Compound, Space group, System, Method, Remark, Specific surface energy [J m-2]
Mn₃Ga₂Al₂ (100) surface, C2/m, 8.1 Å film, r2SCAN, -, 1.52
BaSiF₆ (110) surface, Fm-3m, 15.1 Å film, r2SCAN, -, 0.52
Sc₂NO (001) surface, C2/c, 8.9 Å film, MACE-MPA-0 (machine-learned potential), -, 1.17
PdNiIn₂Bi (11-20) surface, P3m1, 8.9 Å film, HSE03, doubtful: it includes the strain energy of another functional's geometry, 0.67
NiGe4, P4/nbm, "(001) surface, 10.4 Å film", PET-OMat-S (machine-learned potential), -, 0.55
In₅GaP₆ (100) surface, C2, 12.3 Å film, r²SCAN+D3(BJ), -, 0.87
MgYAu₂ (110) surface, P4/mmm, 7.2 Å film, PET-OMat-S (machine-learned potential), -, 0.74
Ru2Ni2Cu3, R3m, "(11-20) surface, 6.4 Å film", HISS, doubtful: it includes the strain energy of another functional's geometry, 0.99
PtAu (110) surface, P4/nmm, 7.9 Å film, EAM (force field), -, 0.86
Ti₂MoPd (110) surface, Fm-3m, 8.8 Å film, EAM (force field), -, 1.51
La2FeCoO6, R-3, "(11-20) surface, 10.9 Å film", PBEsol, -, 1.15
Bi₂InS₄Cl (010) surface, C2/m, 9.7 Å film, HSE06, -, 0.39
Sc₃CuZn₃Si₂ (10-10) surface, P-62m, 11.1 Å film, r²SCAN+D3(BJ), -, 2.06
TiV₃ (001) surface, Cmcm, 4.2 Å film, r2SCAN, -, 2.20
Pt₃Ag₂ (001) surface, I4/mmm, 10.1 Å film, r2SCAN, -, 1.10
VCr, Cmmm, "(010) surface, 8.3 Å film", mBEEF, doubtful: the cell isn't fully relaxed, 2.86
FeCoPt₄Ni₄ (110) surface, P4mm, 5.6 Å film, r2SCAN, -, 2.26
Sr2AgZn, P4/mmm, "(110) surface, 10.9 Å film", r²SCAN+SOC, -, 0.57
AuAl (010) surface, Pnma, 8.8 Å film, r2SCAN, -, 1.18
Tl₂ZnF₄ (001) surface, I4/mmm, 20.7 Å film, WC, doubtful: it includes the strain energy of another functional's geometry, 0.08
Ni₃Ge₂ (0001) surface, R-3m, 12.2 Å film, r2SCAN, -, 1.43
HfPtPd₂ (001) surface, Cmcm, 6.9 Å film, LDA, doubtful: it includes the strain energy of another functional's geometry, 2.15
BaMgS₂ (001) surface, Pnma, 13.8 Å film, MACE-MPA-0+D3(BJ) (machine-learned potential), -, 0.75
NiCuTe (001) surface, P4/nmm, 5.8 Å film, PET-OMat-S (machine-learned potential), -, 0.41
Ti₂PBi (11-20) surface, P6₃/mmc, 3.6 Å film, PBEsol, -, 1.21
Y8C4Bi, C2/m, "(110) surface, 3.5 Å film", r2SCAN, -, 1.03
Ni2Se3, R-3c, "(0001) surface, 13.0 Å film", LDA, doubtful: it includes the strain energy of another functional's geometry, 0.31
TaPt₅ (110) surface, C2/m, 14.1 Å film, SevenNet-0 (machine-learned potential), -, 1.65
Nb₂MnSi₂ (100) surface, P4/mbm, 12.6 Å film, PBEsol, not the ground state, 2.88
InSbTe₂ (10-10) surface, R-3m, 3.8 Å film, HISS, doubtful: it includes the strain energy of another functional's geometry, 0.29
CoNi (11-20) surface, P-6m2, 3.7 Å film, PBEsol, -, 2.90
Ti₂TaSb (110) surface, P4/mmm, 7.3 Å film, PBEsol, -, 1.64